Compound & Case & Functional & Remark & Interfacial Hf–W contact density (Hf in the film, W in the electrode) [per nm²] & Length of the shortest contact between hafnium in the film and tungsten in the electrode [angstrom] & Mean separation of film Hf and electrode W atoms in contact across the interface [angstrom] \\
\hline
a shorted capacitor of polar (Pca21) Hf0.5Zr0.5O2 (001) between W(110) electrodes & 8 cation planes thick, ordered alloy, bcc W strained to fit the film, abrupt single-domain model, polarization counted from cubic fluorite, with 1/6 O added for each outermost cation at its top interface, polarized toward the top interface, at the interface that the polarization points toward & r²SCAN+rVV10 & not checked against measurements & 15.1 & 2.85 & 3.33 \\